Computed values

CaGeF6 in R-3, No. 148; r2SCAN + SOC; bandgap (r2SCAN, SOC included): 7.48 eV
Sr2(HF)2(HF2)2(PF6)F in P4_122, No. 91; r2SCAN; P 3p orbital occupancy per atom: 0.8; DOS-weighted average of E − E_VBM over occupied P 3p states: -5.50 eV; H 1s orbital occupancy per atom: 0.3; DOS-weighted average of E − E_VBM over occupied H 1s states: -4.74 eV; F 2p orbital occupancy per atom: 5.6; DOS-weighted average of E − E_VBM over occupied F 2p states: -1.59 eV
Ni5IrTe12 in C2/m, No. 12; r2SCAN+rVV10; mean atomic volume: 23.8 Å³ per atom
Sc5RuAl2 in Pbam, No. 55; r2SCAN; Sc 3d orbital occupancy per atom: 1.8; normalized first moment of the occupied Sc 3d projected density of states about E_F: -1.54 eV; Ru 4d orbital occupancy per atom: 7.5; normalized first moment of the occupied Ru 4d projected density of states about E_F: -2.20 eV; Al 3p orbital occupancy per atom: 2.6; normalized first moment of the occupied Al 3p projected density of states about E_F: -2.04 eV
TiTaMn4 in F-43m, No. 216; r2SCAN; Drude plasma energy ħΩ_p: 2.81 eV; rms electron group velocity at E_F: 2.13 ×10⁵ m/s; ρ_0 × λ: 14.2 ×10⁻¹⁶ Ω m²
AgMgZnF6 in C2/c, No. 15; r2SCAN; electron band mass: 22.00 m₀
Mn3Ni9Ga3Al in Pm-3m; r2SCAN; bare Drude plasma energy: 5.61 eV; lowest plasmon energy ħω_pl: 15.52 eV; absorptance averaged over the solar spectrum in the opaque limit: 40 %; luminous transmittance of a 10 nm thick film: 28 %; mean ε2 over 800–2500 nm (interband only, no Drude term): 14
Zr2TiInN in P4/mmm, No. 123; r2SCAN; Zr 4d orbital occupancy per atom: 3.0; normalized first moment of the occupied Zr 4d projected density of states about E_F: -2.39 eV; Ti 3d orbital occupancy per atom: 2.7; normalized first moment of the occupied Ti 3d projected density of states about E_F: -1.93 eV; In 5s orbital occupancy per atom: 1.1; normalized first moment of the occupied In 5s projected density of states about E_F: -6.69 eV